Within PET-OMat-S (machine-learned potential), TaVN2 [P3m1, no. 156] (remark: doubtful: it relaxed to a cell whose proportions differ from the given one's by over 8%) is found to have a lowest optical phonon at the zone centre (negative if imaginary) of 108.6 cm⁻¹.

BiRuO3 [R3c] was studied in optB86b-vdW (remark: doubtful: it includes the strain energy of another functional's geometry), where its energy of formation equals -1.15 eV per atom.

Within PET-OMat-S (machine-learned potential), Sr2TiMnO6 [P4/mmm, no. 123] (uniaxial [100] strain of +2%) (remark: not the ground state) is found to have a volume of 12.1 Å³ per atom.

Within PBE+D3(BJ), scandium sesquiselenide (Sc2Se3) [R-3m, no. 166] is found to have an energy of formation of -1.67 eV per atom.

Within DFT-PBE, NaLi2F3 [Immm, no. 71] (remark: doubtful; without LO-TO splitting) is found to have a top optical phonon of 431 cm⁻¹.

Within DFT (LDA), CuSn2 [Cmmm] (on the lattice of CuIn2) is found to have a density of states within about 0.2 eV of the Fermi level of 0.372 states/eV per atom.

HoCo2Ge [Pnma, no. 62] was studied in DFT-PBE, where its energy of formation equals -0.39 eV per atom.

BaSnZr2O6 [Pmm2] (-1% biaxial strain in the (001) plane) was studied in DFT-PBEsol, where its energy relative to the unstrained cell equals 2.047 meV/atom and its mean in-plane stress, positive in tension equals -2.213 GPa.